With r²SCAN+rVV10, we obtain for RhRu₇ (space group P6̄m2) a mean density of states in a window of roughly ±0.4 eV centred on E_F of 0.833 states/eV per atom.
Calculations on CuCaO₂ (space group Cmmm) with WC yield a mean density of states in a window of roughly ±0.4 eV centred on E_F of 0.332 states/eV per atom.
With LDA+U, we obtain for NbFeF₆ (space group Fm3̄m) a mean density of states in a window of roughly ±0.4 eV centred on E_F of 0.585 states/eV per atom, a DOS spin polarization near E_F of -92.98 % and a largest local magnetic moment (spin contribution) of 3.826 Bohr magnetons.
With DFT-PBEsol, we obtain for In substituting for Mo in Mo4AlS8 (space group F-43m) (1 in 8) a mean density of states in a window of roughly ±0.4 eV centred on E_F of 0.309 states/eV per atom, a net spin magnetization integrated over the cell of 0.000 Bohr magnetons and a largest local magnetic moment (spin contribution) of 0.000 Bohr magnetons.
With r²SCAN+SOC, we obtain for Ir substituting for Ti (6-fold site) in TiO (space group P-62m) (1 in 18) a mean density of states in a window of roughly ±0.4 eV centred on E_F of 0.187 states/eV per atom.
With MS-PBEl, we obtain for MnAl12 (space group Im-3) a mean density of states in a window of roughly ±0.4 eV centred on E_F of 0.270 states/eV per atom.
With r²SCAN+rVV10, we obtain for a vanadium atom occupying a Sn lattice site in SnNbS₂Se₂ (space group P3̄m1) (1 of 4 replaced) a mean density of states in a window of roughly ±0.4 eV centred on E_F of 0.361 states/eV per atom and a largest local magnetic moment (spin contribution) of 1.586 Bohr magnetons.
Calculations on Au₄RuSc₅ (space group P4/mmm) with WC yield a mean density of states in a window of roughly ±0.4 eV centred on E_F of 0.732 states/eV per atom.
Calculations on As_Ge in RhIrGe₄ (space group Fddd) (1 of 16 replaced) with MS1 yield a mean density of states in a window of roughly ±0.4 eV centred on E_F of 0.357 states/eV per atom.
With DFT-r2SCAN, we obtain for Ga₂Rh₂Ge (space group C2/m) a mean density of states in a window of roughly ±0.4 eV centred on E_F of 0.470 states/eV per atom.
With r²SCAN+SOC, we obtain for neutral Yᵢ in GaAu₂Y₃ (space group P4/mmm) (supercell size: 24 atoms) a mean density of states in a window of roughly ±0.4 eV centred on E_F of 0.546 states/eV per atom.
Calculations on Nb substituting for W (next to 6 Mo and 2 W) in W5Mo7 (space group C2/m) (1 in 15) with r²SCAN+rVV10 (remark: doubtful) yield a mean density of states in a window of roughly ±0.4 eV centred on E_F of 0.488 states/eV per atom.
Calculations on Ge substituting for Al in Hf3Rh2Al3 (space group P-62m) (1 in 9) with r²SCAN+SOC yield a mean density of states in a window of roughly ±0.4 eV centred on E_F of 0.420 states/eV per atom.
Calculations on Pt₃Mn₂Ti (space group Cmmm) with DFT-r2SCAN (remark: not the ground state; doubtful) yield a mean density of states in a window of roughly ±0.4 eV centred on E_F of 0.491 states/eV per atom, a DOS spin polarization near E_F of -27.78 %, a VRH shear modulus G of 77.52 GPa, a Hill-averaged Young's modulus of 203.4 GPa, a largest local magnetic moment (spin contribution) of 4.196 Bohr magnetons and a Poisson's ratio (Hill) of 0.312.
Calculations on Pt_Pd in PdIr₂Y₃ (space group C2/m) (1 of 4 replaced) with TM yield a mean density of states in a window of roughly ±0.4 eV centred on E_F of 0.454 states/eV per atom.
Calculations on As_Te (site 2 of 3) in Pt₃HfSe₅Te₃ (space group P3m1) (1 of 9 replaced) with r²SCAN+rVV10 yield a mean density of states in a window of roughly ±0.4 eV centred on E_F of 0.232 states/eV per atom.